Compound, Case, Functional, Remark, Ge 3d5/2 XPS binding energy referred to the vacuum level of the surface before adsorption and calibrated to a single measured peak [eV], Ge 3d5/2 binding energy shift relative to the substrate peak [eV], Ge 3d5/2 initial-state shift vs. the substrate line [eV], ΔBE_final(Ge 3d5/2) vs. substrate peak [eV]
p(2×2) asymmetric-dimer reconstruction of clean Ge(100), "surface Ge atom (bonded to 2 Ge, and to O of the adsorbate; 0.2 Å above the adsorbate-free surface's top heavy atom) beside reacted N2O (split into N2 (with no bond to the surface) and O (on Ge)), coverage 0.78 per nm²", r²SCAN ΔSCF on r²SCAN+rVV10 geometries, a 3p hole stands in for the 3d one; other products may be lower, 33.86, 0.06, -0.25, 0.31